DFT results

HSE06 run on ScGa2AlO6 (C2/c), (001) surface, 10.3 Å film finished: surface energy = 1.43 J/m2